First-principles data

Task: estimate the r2SCAN+rVV10 result for Sr2H2IBr (P4mm).
Answer: size of the I NMR quadrupolar coupling CQ 38.7 MHz, highest-frequency I NQR line 11.6 MHz, EFG Vzz (Br) -5.11 ×10²¹ V/m², EFG asymmetry (Br) 0.00, size of the Br NMR quadrupolar coupling CQ 38.1 MHz and highest-frequency Br NQR line 19.1 MHz

Task: estimate the r2SCAN+rVV10 result for CoPdTe4 (C2/m).
Answer: size of the Pd NMR quadrupolar coupling CQ 35.8 MHz and highest-frequency Pd NQR line 10.3 MHz

Task: estimate the r2SCAN+U result for LiMnP₂O₇ (C2, No. 5).
Answer: size of the Mn NMR quadrupolar coupling CQ 37.3 MHz, highest-frequency Mn NQR line 11.2 MHz, EFG Vzz (P) 5.57 ×10²¹ V/m² and EFG asymmetry (P) 0.47

Task: estimate the r2SCAN+rVV10 result for C₁₂H₁₆Cl₂CuN₄O₄ (P2₁/c, No. 14).
Answer: size of the Cl NMR quadrupolar coupling CQ 4.58 MHz and highest-frequency Cl NQR line 2.46 MHz

Q: What does r2SCAN+rVV10 give for Ta₂PtSe₄S₂ (C2/m, No. 12)?
A: The size of the S NMR quadrupolar coupling CQ is 11.4 MHz and the highest-frequency S NQR line is 5.73 MHz.

Q: What does r2SCAN+U give for CaCrF6 (Fm-3m)?
A: The size of the Cr NMR quadrupolar coupling CQ is 39.2 MHz, the highest-frequency Cr NQR line is 19.6 MHz, the EFG Vzz (F) is 10.9 ×10²¹ V/m² and the EFG asymmetry (F) is 0.36.

Q: What does r2SCAN give for BaMgRuIn₂ (P4/mmm, No. 123)?
A: The size of the Mg NMR quadrupolar coupling CQ is 18.2 MHz, the highest-frequency Mg NQR line is 5.46 MHz, the EFG Vzz (Ru) is 0.44 ×10²¹ V/m², the EFG asymmetry (Ru) is 0.00, the size of the Ru NMR quadrupolar coupling CQ is 4.85 MHz and the highest-frequency Ru NQR line is 1.45 MHz.

Q: What does r2SCAN+rVV10 give for Ga₂GeSe₆ (C2/c, No. 15)?
A: The size of the Ge NMR quadrupolar coupling CQ is 31.0 MHz and the highest-frequency Ge NQR line is 5.07 MHz.